1. Al1 Mg1 (space group R-3m), (10-10) face, 6.2 Å slab: LDA (remark: doubtful) DOS within ~0.2 eV of E<sub>F</sub> 0.460 states/eV per atom